When AsFrSn (space group P6$_3$mc, hexagonal) is calculated with DFT (PBEsol), the bulk modulus K is 27 GPa.
When CdCoOS (space group P4/nmm, tetragonal) is calculated with CHGNet 0.3.0 (machine-learned potential), the bulk modulus K is 43 GPa.
When Zr6C5O (space group C2/m) is calculated with MACE-MPA-0 (machine-learned potential), the bulk modulus K is 251 GPa.
We ran DFT (r2SCAN) on C$_4$TaTiWZr (space group Cm, monoclinic) and found that its bulk modulus K is 298 GPa.
When SnZr$_2$ (space group Pnma, orthorhombic) is calculated with MACE-MPA-0 (machine-learned potential), the bulk modulus K is 99 GPa.
We ran PET-OMat-S (machine-learned potential) on Mn$_5$Ta$_4$W (space group P4/mmm, tetragonal) and found that its bulk modulus K is 233 GPa.
We ran DFT (r2SCAN) on AgInZrTe3 (space group P21/m) and found that its bulk modulus K is 29 GPa.
When ZnInGeAs3 (space group Cm) is calculated with MACE-MPA-0 (machine-learned potential), the bulk modulus K is 56 GPa.
We ran Stillinger-Weber (force field) on CdHg$_4$S$_6$Zn (space group Cm, monoclinic) and found that its bulk modulus K is 67 GPa.
When Al$_2$CoHf (space group Cmcm, orthorhombic) is calculated with MACE-MPA-0 (machine-learned potential), the bulk modulus K is 145 GPa.
When MgTiZn2 (space group Fm-3m) is calculated with DFT (PBEsol), the bulk modulus K is 91 GPa.
When HgK$_2$SeTe (space group P2$_1$/m, monoclinic) is calculated with MACE-MPA-0 (machine-learned potential), the bulk modulus K is 13 GPa.
When Fe$_5$RuSi$_3$Ti$_3$ (space group Imm2, orthorhombic) is calculated with DFT (PBEsol), the bulk modulus K is 252 GPa.
When Al$_4$As$_2$PSb (space group I-4, tetragonal) is calculated with PET-OMat-S (machine-learned potential), the bulk modulus K is 65 GPa.
When GeK$_2$PbSe$_4$Sn (space group Cm, monoclinic) is calculated with MACE-MPA-0 (machine-learned potential), the bulk modulus K is 18 GPa.
We ran PET-OMAD-S (machine-learned potential) on AlPt$_2$SiZn$_4$ (space group P-6m2, hexagonal) and found that its bulk modulus K is 133 GPa.
When Rb$_2$S$_3$SeSrZn$_2$ (space group Cm, monoclinic) is calculated with MACE-MPA-0 (machine-learned potential), the bulk modulus K is 25 GPa.
We ran MACE-MPA-0 (machine-learned potential) on ordered Hg$_{0.5}$Zn$_{0.5}$Se (space group I-42d, tetragonal) and found that its bulk modulus K is 47 GPa.
We ran MACE-MPA-0 (machine-learned potential) on normal spinel Mg$_2$O$_4$Sn and found that its bulk modulus K is 148 GPa.
When Ge$_2$Sb$_2$Sr (space group C2/m, monoclinic) is calculated with DFT (PBEsol), the bulk modulus K is 47 GPa.
We ran DFT (PBEsol) on Pt2Pd4In (space group C2/m) and found that its bulk modulus K is 208 GPa.
When AlGaO$_6$Sc$_2$ (space group R-3, rhombohedral) is calculated with SevenNet-0 (machine-learned potential), the bulk modulus K is 161 GPa.
We ran hybrid DFT (HSE06) on Al$_4$Cu$_2$Fe (space group I4/mmm, tetragonal) and found that its bulk modulus K is 124 GPa.
We ran DFT (PBEsol) on AlIrLa (space group Pnma, orthorhombic) and found that its bulk modulus K is 110 GPa.
We ran PET-MAD-S 1.6 (machine-learned potential) on V3SiC (space group Cmcm) and found that its bulk modulus K is 209 GPa.
We ran PET-OMat-S (machine-learned potential) on AgInS$_4$Sb (space group Imma, orthorhombic) and found that its bulk modulus K is 58 GPa.
We ran PET-OMat-S (machine-learned potential) on CrRh3Pt2 (space group Cm) and found that its bulk modulus K is 240 GPa.
We ran r2SCAN+D3(BJ) on ordered HfTe$_{1.5}$Se$_{1.5}$ (space group Pm, monoclinic) and found that its bulk modulus K is 38 GPa.
We ran PET-OMat-S (machine-learned potential) on AuCaIr (space group Imma, orthorhombic) and found that its bulk modulus K is 114 GPa.
We ran PET-OMat-S (machine-learned potential) on HfZrMoGe2 (space group Cmmm) and found that its bulk modulus K is 151 GPa.
We ran DFT (PBEsol) on AsRhSr (space group P2$_1$3, cubic) and found that its bulk modulus K is 83 GPa.
We ran DFT (PBEsol) on CaCuLaTe$_3$ (space group P2$_1$/m, monoclinic) and found that its bulk modulus K is 37 GPa.